Simulation summary

[DFT-PBEsol] ZnGa₂SeTe₃ (P1): bulk modulus = 36 GPa
[PET-MAD-S 1.6 (machine-learned potential)] K₄HfTi₃S₈ (R3̄m): bulk modulus = 60 GPa